DFT results

formula	space group	method	remark	highest-frequency Γ mode without LO–TO splitting [cm^-1]
Sr$_2$MgBN$_3$	P4/mmm	MACE-MPA-0 (machine-learned potential)	without LO-TO splitting	1753
ordered AlSe$_{0.75}$S$_{0.25}$	P3m1	PET-OMat-S+D3(BJ) (machine-learned potential)	without LO-TO splitting	461
Ca$_2$BiNbO$_6$	C2/m	GGA-PBEsol	without LO-TO splitting	728
Al$_2$W$_5$	R$\bar{3}$m	PET-MAD-S 1.6 (machine-learned potential)	without LO-TO splitting	321
RuBi$_2$O$_6$	C2/m	SevenNet-0 (machine-learned potential)	without LO-TO splitting	613
Zr$_4$Si$_2$CN	P$\bar{3}$m1	MACE-MPA-0 (machine-learned potential)	without LO-TO splitting	460
Ti$_4$Si$_2$CN	P$\bar{3}$m1	HSE	without LO-TO splitting	672
ScNaV2O7	C2	PET-OMat-S+D3(BJ) (machine-learned potential)	without LO-TO splitting	905
TiAu3	Pmmn	MACE-MPA-0 (machine-learned potential)	without LO-TO splitting	187
GeSi3O8	P2/m	GGA-PBEsol	without LO-TO splitting	944
Mn$_4$PdNi	Amm2	MACE-MPA-0 (machine-learned potential)	without LO-TO splitting	222
FeCo$_2$Ni	I$\bar{4}$m2	MEAM (force field)	without LO-TO splitting	289
Zr$_2$PdCu$_3$Al$_2$	P3m1	MACE-MPA-0 (machine-learned potential)	without LO-TO splitting	297
Hf$_3$Cu	P4/mmm	HSE	without LO-TO splitting	148
RbHg2AlTe4	I222	GGA-PBEsol	without LO-TO splitting	313
CdPtSn	F-43m	rVV10	without LO-TO splitting	127